VO2(B) (#12), (100) surface plane, film thickness 17.2 Å
functional: DFT (r2SCAN)
work function: 4.92 eV
experiment: VO2 (P21/c): work function = 4.81 eV

monoclinic W3MoS7Te (#8), two-dimensional (2D) nanosheet, 1-layer
functional: PBE+D3(BJ)
hole eff. mass (directional harmonic avg.): 0.517 m_e

trigonal CdBeSeTe (#156), iodine at the selenium position (I_{Se}), on 1 of 9 sublattice sites
functional: PBEsol+D3(BJ)
calculated max. energy gap near E_F: 1.050 eV
calculated HOMO-LUMO gap: 0.000 eV

monoclinic GeSiO4 (#5)
functional: DFT (r2SCAN)
average volume per atom: 15.5 Å³ per atom

orthorhombic ZrPtSi2 (#31), (100) surface plane, film thickness 4.1 Å
functional: DFT-LDA
work function: 4.68 eV

AgIn (P3m1), (11-20) surface, 7.8 Å film
functional: DFT (PBEsol)
⟨d_NN⟩: 2.786 angstrom
film thickness (nucleus to nucleus): 6.926 angstrom
shortest interatomic contact: 2.739 angstrom

monoclinic Cd3InGaSnO8 (#8)
functional: MACE-MPA-0 (machine-learned potential)
Hill shear modulus: 33.86 GPa
Young's modulus E in the Hill approximation: 93.21 GPa
highest phonon frequency at q = 0 for the cell used in the calculation: 593.0 1/cm
mixing energy relative to Cd3Ga2SnO8 and Cd3In2SnO8 in the Cm structure: -13.99 meV per atom
Hill-averaged Poisson ratio: 0.377
polycrystalline longitudinal sound velocity: 5.139 km s⁻¹

trigonal Pb3S2Se (#164), neutral interstitial oxygen atom (O_{i}), 36-atom supercell, referenced to the pure elements
functional: DFT (PBEsol)
formation energy E_f: -0.44 eV